[HSE06 hybrid DFT] ordered Sn0.4Ge0.6Se0.4Te0.6(11-20) slab in No. 160, 8.3 Å thick layer: surface energy = 0.18 J/m²
[r2SCAN+rVV10] Ni-Cu compound Ni2Cu in No. 15, (001) surface, 10.1 Å thick layer (remark: doubtful: it includes the strain energy of another functional's geometry): surface energy = 2.17 J/m²
[SevenNet-0 (machine-learned potential)] barium lanthanum oxide Ba2LaO3 in No. 71, (010) surface, 10.6 Å thick layer: surface energy = -0.01 J/m²
[DFT-LDA] vanadium palladium sulfide VPdS2 in No. 187, (11-20) surface, 7.7 Å thick layer (remark: doubtful: it includes the strain energy of another functional's geometry): surface energy = 1.40 J/m²
[PET-OMat-S (machine-learned potential)] Ti-Ir-Co compound Ti6IrCo in No. 139, (100) surface, 6.4 Å thick layer: surface energy = 1.69 J/m²
[SevenNet-l3i5 (machine-learned potential)] scandium manganese silicide ScMnSi in No. 129, (100) surface, 7.5 Å thick layer: surface energy = 1.93 J/m²
[rev-vdW-DF2] Pd-Ga-Al compound Pd2Ga2Al in No. 164, (11-20) surface, 8.4 Å thick layer (remark: doubtful: it includes the strain energy of another functional's geometry): surface energy = 1.26 J/m²
[PET-OMat-S (machine-learned potential)] Ta2V2CN3 in P3m1, (11-20) surface, 7.8 Å film: surface energy = 1.42 J/m²
[r2SCAN meta-GGA] holmium vanadium oxide HoVO4 in No. 88, (001) surface, 5.5 Å thick layer: surface energy = 0.34 J/m²
[TM] ordered Mg0.4Cd0.6S0.2Te0.8(11-20) slab in No. 160, 6.7 Å thick layer (remark: doubtful: it includes the strain energy of another functional's geometry): surface energy = 0.35 J/m²
[HSE06 hybrid DFT] NbYN2O(010) slab in No. 26, 18.5 Å thick layer: surface energy = 0.86 J/m²
[DFT (PBEsol)] Sr3PbTe4 in P4/mmm, (110) surface, 13.1 Å film: surface energy = 0.30 J/m²
[r2SCAN meta-GGA] lead tin sulfide Pb4SnS5 in No. 166, (11-20) surface, 6.2 Å thick layer (remark: doubtful: it includes the strain energy of another functional's geometry): surface energy = 0.47 J/m²
[r2SCAN meta-GGA] palladium tin sulfide PdSnS in No. 198, (001) surface, 12.2 Å thick layer: surface energy = 0.73 J/m²
[MACE-MPA-0+D3(BJ) (machine-learned potential)] europium hydride EuH2 in No. 62, (001) surface, 13.8 Å thick layer: surface energy = 0.94 J/m²
[PET-OMat-S (machine-learned potential)] Mg-Ce compound MgCe in No. 221, (110) surface, 16.0 Å thick layer: surface energy = 0.48 J/m²